DFT results

Task: estimate the RPBE//rev-vdW-DF2 result for the reaction Ru(PhEt)(chd)* → Ru(cyclo[C(CHCH3)CHCHCHCHCH])(chd)* + H* on Ru(0001) precovered with 5.0 O per nm² (1.59 nm² cell, PhEt: ethylbenzene, chd: 1,3-cyclohexadiene).
Answer: coverage-induced shift of the transition-state energy from its clean-surface value, both relative to the gas phase 0.37 eV

Task: estimate the optB86b-vdW on r²SCAN geometries result for Ru_i diffusion in wolfram (Pm-3n) (remark: not checked against measurements).
Answer: solution energy at the highest saddle point, relative to bulk Ru 7.16 eV